Q: What does PET-MAD-S 1.6 (machine-learned potential) give for the (11-20) face of BaSrPtSi (R3m) (4.3 Å thin film)?
A: The surface energy σ is 0.6 J m-2.

Q: What does DFT (r2SCAN) give for the (010) face of Pt2B (Pnnm) (11.2 Å thin film)?
A: The surface energy σ is 2.1 J m-2.

Q: What does DFT (r2SCAN) give for the (100) face of ordered BeSn0.5Si0.5P2 (I-4) (13.1 Å thin film)?
A: The surface energy σ is 1.2 J m-2.

Q: What does rev-vdW-DF2 give for the (11-20) surface of Y3PSe2 (P-3m1) (8.0 Å film) (remark: doubtful: it includes the strain energy of another functional's geometry)?
A: The surface energy σ is 1.3 J m-2.